DFT results

Formula & Space group & System & Method & Remark & Result \\
\hline
Mo(110), with half a layer of O in threefold hollows (2×1) & - & one impact of a neutral 25 eV Ar atom, normal incidence, impact parameters 0.72 Å to O (1.1 Å above the surface) and 0.97 Å to Mo (0.1 Å below), slab at 0 K, depth measured from the topmost host atom, positive inward & r2SCAN molecular dynamics & one trajectory, not a mean & distance of the incident particle from the nearest target atom 46.3 fs into the simulation 2.16 Å; distance of the incident particle from the nearest target atom 60.9 fs into the simulation 2.95 Å; distance of the incident particle from the nearest target atom 74.8 fs into the simulation 3.26 Å; distance of the incident particle from the nearest target atom 88.6 fs into the simulation 3.70 Å; distance of the incident particle from the nearest target atom 102.4 fs into the simulation 3.82 Å \\
H-covered Si(001)-2×1, with its top two layers of Ge & - & reaction H* + H* → H2(g) (recombinative desorption) with one atom from each of two neighbouring top atoms that aren't dimerised (GeH-H and GeH-H), 2.36 nm² surface cell & HSE06-D3(BJ)//r2SCAN+rVV10 & not checked against measurements & energy change of reaction, final state = separated products -0.01 eV; ΔE$_{r}$ to the adsorbed product state, prior to desorption -0.07 eV; desorption energy of the gas-phase product 0.06 eV \\
(21$\bar{3}$1) twin boundary in hcp Ru with Co solute & - & on a Ru site at a distance of 1.7 Å from the grain boundary plane, 1 solute atom per 0.93 nm² of boundary & r²SCAN & this method missed its lab check & segregation energy relative to a substitutional site in bulk Ru (negative = favorable segregation) -0.38 eV \\
amorphous Al2O3 on amorphous InGaZn4O7 & - & Al atom (bonded to 4 O at 1.75 to 1.83 Å; 1.5 Å into the amorphous Al2O3 from the interface) in a stack & HSE06 ΔSCF & atoms' shifts narrowly missed their lab check; one small model of the interface; the frozen core made Al's shifts 12% off in test molecules & Al 2p binding energy shift relative to the average inside the amorphous Al$_{2}$O$_{3}$ 0.20 eV \\
wurtzite AlN doped with 33.3% Y on the cation sites & - & zero stress, one Al$_{32}$Y$_{16}$N$_{48}$ special quasirandom structure (SQS), single-domain & LDA & the same calculation in r2SCAN+rVV10 missed its lab check & piezoelectric modulus d$_{33}$ 21.1 pm/V; piezoelectric modulus d$_{31}$ -9.0 pm/V; piezoelectric modulus d$_{15}$ -5.9 pm/V; d33,f piezo coefficient of a clamped thin film (c-axis direction) 10.60 pm/V \\
amorphous indium gallium zinc oxide with an atomic ratio of In:Ga:Zn = 2:1:2 & - & O atom (bonded to 2 Ga and 1 Zn; 3.22 Å from the defect) at an O vacancy holding one H (charge +1; as H on metal; the missing O was bonded to 1 In, 1 Ga and 1 Zn; nearest metals Ga at 1.6 Å, Zn at 2.0 Å, In at 2.4 Å, Zn at 3.5 Å and Zn at 3.7 Å) & r²SCAN & not checked against measurements; a learned potential made the glass; without the cell's charged background, about 0.2 eV higher per unit of positive charge; with the core hole its sign may differ & initial-state O 1s core-level shift (CLS) from the mean O binding energy in the defect-free film -0.04 eV; defect-induced initial-state shift in the O 1s binding energy of the same atom 0.28 eV \\
monoclinic P21/c ZrO$_{2}$ & - & lattice-matched to the polar phase's (111) plane under 0% biaxial strain, in its own preferred orientation by energy & r2SCAN+rVV10 & the monoclinic phase is strongly distorted & average Bader charge of Zr 2.69 e; average Bader charge of O -1.35 e \\
Y substituting for Hf at a (011)-oriented head-to-tail 90° domain wall in ferroelectric orthorhombic Hf$_{0.5}$Zr$_{0.5}$O$_{2}$ (Pca21) & - & a twin that exchanges b and c, by the operation (a,c,b), cations ordered in planes that alternate along a, charge -1, defect at (0, 0, 0) of the non-polar parent's cell, one defect per 75 Å² of wall, wall moving with oxygen staying in its cation tetrahedron & PBEsol on r2SCAN+rVV10 geometries & not checked against measurements & domain-wall motion barrier without the defect, for the same wall area 0.068 eV \\
diamond cubic elemental silicon & #227 & N$_\text{Si}$–O$_\text{i}$, charge 0, spin 1/2, about C1 symmetry, nucleus: Si with 3 Si at 2.32 to 2.33 Å, with the most spin & HSE06 & the isotropic part lacks core polarization & ²⁹Si A-tensor principal component of least magnitude -181 MHz; intermediate-magnitude principal value of the ²⁹Si hyperfine tensor -181 MHz; ²⁹Si HF tensor principal value A$_{ii}$ (largest in magnitude) -369 MHz \\
O vacancy holding one H in amorphous In-Zn oxide (In:Zn = 1:1) & - & - & HSE06 (relaxed in HSE06) & a learned potential made the glass; not checked against measurements & standard deviation over vacancy sites of the energy change per H on trapping H from H$_{2}$ gas, charge 0 for the empty and +1 for the filled vacancy, Fermi level at the conduction band minimum (CBM) 0.32 eV; standard deviation over vacancy sites of the energy change per H on trapping H from H$_{2}$ gas, charge +2 for the empty and +1 for the filled vacancy, Fermi level at the conduction band minimum (CBM) 0.37 eV \\
an O vacancy in amorphous In-Zn oxide (In:Zn = 1:5) & - & 150-atom sample no. 3 & HISS & a learned potential made the glass; not checked against measurements; the highest saddle's energy is only estimated; corrected for the glass's own relaxation; a lower path may be missing & activation energy for long-range migration out of the deepest trap site, charge +2 1.48 eV \\
the gas-phase dissociative ionization e⁻ + ZrF3(NH2) → ZrF3⁺ + NH2 + 2 e⁻ & - & - & CCSD(T)//ωB97X-D3(BJ) & not checked against measurements & thermodynamic threshold energy at 0 K 12.31 eV \\
HfF$_{4}$ (100) with one HfF$_{4}$ unit added & - & ligand transfer F* + SiHCl(CH3)2 → Cl* + SiHF(CH3)2, which hands Cl to the added Hf atom (originally bonded to 6 F), 1.52 nm² surface cell & r2SCAN+rVV10 & - & q$_{TS}$(Hf) of the reacting atom (Bader) 2.86 e; q$_{TS}$(F) of the reacting atom (Bader) -0.81 e; q$_{TS}$(Si) of the reacting atom (Bader) 2.90 e; q$_{TS}$(Cl) of the reacting atom (Bader) -0.66 e \\
cleavage of the Te(SH)–SH bond in gas-phase Te(SH)$_{2}$ & - & - & CCSD(T)//ωB97X-D3(BJ) & not checked against measurements & bond dissociation energy D_0 2.14 eV \\
hydrogenated amorphous silicon carbonitride (a-SiCN:H, 39 at.% H, Si$_{36}$N$_{22}$C$_{28}$H$_{54}$ cell) & - & reaction Si-CH3 + HF → Si-F + CH4 of one molecule with one Si-CH3 bond, single typical site: bond length 1.87 Å, Si under attack with 2 N and 2 C neighbors, departing C with 3 H and 1 Si neighbors and angles to the bond of 107°, 111° and 115° & rev-vdW-DF2 on r2SCAN+rVV10 geometries & the same calculation in r2SCAN+rVV10 missed its lab check on reaction energies; the glass is a bond-switching model & E$_{products}$ − E$_{reactants}$ (free molecule and empty glass as reactants, byproduct removed to the gas phase) -1.58 eV \\
bromellite (beryllia) & - & H$_\text{i}$, charge state -1, free-carrier scattering neglected, defect concentration 1 × 10²⁰ cm⁻³, directionally averaged & PBEsol (partly with r2SCAN force constants) + T-matrix and Boltzmann transport & the same calculation in r2SCAN missed its lab check on dopants that give free carriers; the defect's scattering is probably a little low & κ$_{L}$ (300 K, boundary MFP 20 nm) 44.2 W m⁻¹ K⁻¹; κ$_{L}$ (300 K, boundary MFP 100 nm) 96.6 W m⁻¹ K⁻¹; κ$_{L}$ (300 K, boundary MFP 1000 nm) 162 W m⁻¹ K⁻¹ \\